* theta-aluminum oxide in #12, Hᵢ–V_Al, in its lowest form at each charge: HSE06 (remark: not checked against measurements) lowest principal value of the elastic dipole tensor for q = -2, EF = E_VBM (positive = expansive) -18.8 eV, elastic dipole P_mid (intermediate eigenvalue, positive for outward expansion of the crystal), charge -2, EF = VBM 1.8 eV, largest principal value of the elastic dipole tensor in charge state -2 with the Fermi level at the VBM (positive for lattice expansion) 11.2 eV
* silicon carbide in #216, Hf replacing Si at the coherent twin interface with (111) twin plane, a rotation twin, charge 0: r2SCAN (remark: not checked against measurements) E_seg at the site nearest the fault plane, negative for binding 0.025 eV, segregation energy at the lowest-energy site near the fault (negative = bound) -0.183 eV, change in fault energy per 1% of sites, estimated for a dilute random solid solution -2.0 mJ/m²
* InGaZnO4 in P2/m, Al on Zn's site next to interstitial O, Ga and Zn ordered in rows, charge +1, C1 symmetry, local vibrational mode: the 3rd highest of 4: r2SCAN (remark: may lie within the host's longitudinal optical band) normalized kinetic energy distribution (KED) weight of the O atom contributing most to the mode out of 3 nearby 0.17, mode kinetic energy fraction on the 2nd-largest contributor of 3 nearby O atoms 0.16, KE(defect O)/KE(mode) 0.14, fraction of the mode's kinetic energy on one O atom 1.82 Å from the defect Al atom 0.10, fraction of the mode's kinetic energy on one O atom 1.83 Å from the defect Al atom 0.10, fraction of the mode's kinetic energy on a nearby O atom (3rd largest contribution among 3 such atoms) 0.07
* SiO₂/Si₀.₅Ge₀.₅(001) stack (unstrained substrate), O atom (bonded to 2 Si at 1.62 to 1.68 Å with an angle of 117°; 3.1 Å from the defect's centre; 0.4 Å into the amorphous SiO2 from the interface) at a Ge dangling bond (backed by two Si and one Ge) (charge 0; spin moment 1 μB; 1.4 Å into the Si0.5Ge0.5 from the interface) in a stack: PBEsol ΔSCF on HSE06 geometries (remark: atoms' shifts narrowly missed their lab check; one small model of the interface; the alloy is an ordered stand-in; the mean of any spin-split line) XPS binding-energy shift of O 1s from the same atom's defect-free value -0.04 eV
* HfO2 in Pca21, vacancy of O next to a vacancy of O, charge -1, spin 1/2, on the O site with 4 Hf at a mean 2.18 Å and the O site with 4 Hf at a mean 2.18 Å, about C1 symmetry, nucleus: Hf with 5 O at 2.04 to 2.26 Å, 3.26 Å from the atom with the most spin: r2SCAN on HSE06 geometries (remark: this charge is never the stable one; the electron may be partly the host's own) spin density integrated over the atom's Voronoi cell 0.099 electrons
* gas-phase reaction Ta(OMe)5 + H2O → Ta(OH)(OMe)4 + MeOH: ωB97M(2)//PBE0-D3(BJ) (remark: not checked against measurements) reaction enthalpy at 298 K 7.5 kJ mol⁻¹
* w-AlN:B with B at 25% of cation sites, stress-free, one quasi-random Al36B12N48 cell: r2SCAN+rVV10 (remark: not checked against measurements) a 2.973 Å, c-axis lattice parameter 4.800 Å
* gaseous SiH(OH)3, name: trihydroxysilane: ωB97M-V//ωB97X-D3(BJ) O 2p contribution to the orbital from which the electron is removed in vertical ionisation 72 %, H 1s contribution to the orbital from which the electron is removed in vertical ionisation 22 %, r_rms of the orbital vacated on vertical ionisation 1.8 Å
* non-crystalline Ga₂O₃, O atom (neighbours Ga at 1.83 Å (which has 4 O), Ga at 1.83 Å (4 O), Ga at 2.02 Å (6 O)), defect-free, quenched sample 1, 1 eV broadening, energy scale calibrated to ZnO's measured peak: LAK with a full core hole on r2SCAN geometries (remark: such values missed their lab check; a learned potential made the glass) photon energy at which the O K-edge absorption cross section first reaches 0.25 Mb 532.60 eV, center of gravity of the O K-edge absorption from 528 to 548 eV 538.95 eV, position of the 1st of 4 absorption peaks at the O K edge 534.8 eV, O K-edge NEXAFS peak energy (2nd peak out of 4) 536.6 eV, O K-edge absorption peak energy (3rd of 4 peaks) 539.4 eV, energy of the 4th of 4 peaks in the oxygen K-edge X-ray absorption spectrum 545.5 eV
* InP (F-43m) with C on 3.7% of the P sites (7.3×10²⁰ cm⁻³), periodic array of neutral dopants, at the undoped r2SCAN+rVV10 lattice, no spin-orbit coupling: LAK on r2SCAN geometries (remark: not checked against measurements) number of free holes contributed by each dopant atom 1
* Si(111) with a full layer of H, one on each top Si atom, etch step (*Si)SiF3 + HF(g) + NH3(g) → *SiH + NH3(g) + SiF4(g) (HF breaking the last Si-Si back bond, with NH3 as the proton's relay; once the site has reacted with 2 HF), 1.15 nm² cell: transition-state theory on HSE06-D3(BJ)//r2SCAN+rVV10 with a CCSD(T) cluster correction (remark: r2SCAN+rVV10 missed its lab check on barriers) lg(k/s⁻¹) at 25 °C, reactant already adsorbed 1.5, lg(k/s⁻¹) at 250 °C, reactant already adsorbed 5.2, lg(k/s⁻¹) at 600 °C, reactant already adsorbed 7.1
* clean (010) surface of orthorhombic NiSi (Pnma, b < a and b < c), reaction [C4H9S]* + HfCl4 → Cl* + [C4H9S]HfCl3* at a full inhibitor layer of butanethiol (bound by BuSH → C4H9S* + H*; 4.4 per nm²), 1.13 nm² cell: r2SCAN+rVV10 (remark: not checked against measurements; other bonds change too; the slab has a lower form) ΔE_rxn (separated reactants → adsorbed products) -0.90 eV, overall reaction energy, separated reactants to separated products 1.32 eV
* antipolar orthorhombic (Pbca) ZrO2 with Sc on 6.25% of the cation sites and compensating vacancies on 1.56% of the O sites, clamped to the polar phase's (111) plane at +3% biaxial strain, in its own lowest orientation, one quasi-random Zr30Sc2O63 cell: LDA (remark: not checked against measurements) smallest pseudocubic lattice constant 5.058 Å, second-longest pseudocubic lattice parameter 5.104 Å, length of the longest pseudocubic cell edge 5.252 Å
* MoSSe-on-MoSe₂ heterobilayer in AbA BaB registry (S-Mo-Se with S at the interface), sites lettered from the bottom, anions in capitals, strained to a common lattice: HSE06 on r2SCAN+rVV10 geometries (remark: not checked against measurements) calculated band gap Eg 1.16 eV
* 5L MoS₂ (AbA/CaC/AbA/CaC/AbA stacking), sites lettered from the bottom, anions in capitals: LDA (remark: not checked against measurements) in-plane lattice constant held at the single-layer value 3.120 Å, electrostatic potential jump from the vacuum below to the vacuum above 0.0 mV, out-of-plane 2D polarisation (positive upwards) 0.000 pC/m
* α-cristobalite SiO₂ (101) with silanol number αOH = 4.9 nm⁻² (single silanols), C atom (in C8H23HfN4; bonded to 3 H and N; C-N 1.47 Å; one of 2 alike) of the adsorbed product of the step O-Hf(NEtMe)3* + Me2NNH2 → O-Hf(NEtMe)2(NHNMe2)* + HNEtMe (earlier: Hf(NEtMe)4 binds at O-H and loses NEtMe as HNEtMe), coverage 0.61 per nm²: r2SCAN+rVV10 (remark: the product may have lower forms) minimum C–H bond length 1.09 Å, maximum C–H bond length 1.10 Å, perpendicular height above the outermost heavy atom of the adsorbate-free substrate 3.5 Å
* gas-phase addition reaction of MoO₂Br₂ with H₂ giving MoH(O)(OH)Br₂: r2SCAN-D4//ωB97X-D3(BJ) (remark: not checked against measurements) enthalpy of reaction at 298 K 57.3 kJ mol⁻¹
* aqueous conversion of [In(C3H5NO2S)(H2O)4]⁺ (distorted octahedral, singlet, ligand bound by 1 amine N and 1 thiol S) to [In(C3H5NO2S)(H2O)3]⁺ (octahedral, singlet, ligand bound by 1 amine N, 1 carboxyl O and 1 thiol S), balanced by liquid water; ligand, in any protonation state: L-cysteinate: ωB97M-V/SMD//B3LYP-D4 with no outer waters (remark: not checked against measurements) ΔG°(25 °C) -13.2 kJ mol⁻¹
* amorphous In-Ga-Zn oxide (In:Ga:Zn = 3:1:2), Ga atom (bonded to 4 O; 3.51 Å from the defect) at an O vacancy (charge +2; the missing O was bonded to 1 In and 3 Zn; nearest metals Zn at 2.2 Å, In at 2.3 Å, Zn at 2.5 Å, Zn at 2.5 Å and Zn at 3.4 Å): HSE06 on r2SCAN geometries (remark: such values missed their lab check; a learned potential made the glass) ⁷¹Ga C_Q 13.0 MHz
* Σ5 (001) twist grain boundary in fcc Ir: r2SCAN (remark: not checked against measurements) work of separation into two free surfaces 4.97 J m⁻²
* zinc-blende Si₀.₅Ge₀.₅, V_Si, an ordered alloy, charge -1, spin 3/2, about Td symmetry, nucleus: Si with 4 Ge at 2.40 to 2.42 Å, 2.42 Å from the atom with the most spin, mean of 12 alike: r2SCAN on HSE06 geometries spin density integrated over the atom's Voronoi cell 0.054 electrons
* gas-phase dissociative electron attachment e⁻ + HfH(vinyl)3 → HfH(vinyl)2 + C2H3⁻: PBE0-D3(BJ)//ωB97X-D3(BJ) (remark: not checked against measurements) 0 K thermochemical threshold energy 3.16 eV
* perovskite SrHfO3 with 1 Ga for Hf and 1 interstitial H in 8 formula units, lowest arrangement found, stress-free, space group P1, pseudocubic axes a ≤ b ≤ c: LDA (remark: not checked against measurements; includes local shifts around the defects) average Hf polar off-centering along a 0.001 Å, average polar displacement of Hf along b 0.003 Å, c component of the average Hf polar displacement 0.015 Å, ionic polarization calculated from formal charges 1.8 μC cm⁻²
* fragmentation of adsorbed SiF₃CH₃ into CH₃ and SiF₃ adspecies on Si-terminated NiSi₂(111): rev-vdW-DF2 length of the breaking C-Si bond in the transition state 2.19 Å, magnitude of the TS imaginary frequency with the slab atoms held fixed 402 cm⁻¹, net Bader charge on the adsorbate in the activated complex -0.28 e, ΔZPE‡ (forward) -0.05 eV